Calculated properties

SiO2(101) surface (α-cristobalite) bearing 4.9 OH/nm² as single silanols, reaction O-SiMe3* + SiCl4 → O-SiCl3* + SiMe3Cl (inhibitor's displacement; following O-H* + SiMe3(NMe2) → O-SiMe3* + HNMe2; the grafted Si is bonded to one O of the surface), lateral cell area of 1.63 nm²
functional: rev-vdW-DF2//r2SCAN+rVV10
remark: not checked against measurements
adsorption energy prior to reaction, negative for binding: -0.38 eV
energy of reaction between isolated reactants and isolated products: -0.13 eV
reaction energy from separated reactants to adsorbed products, before desorption: -0.52 eV
energy needed to release the adsorbed product into the gas phase: 0.39 eV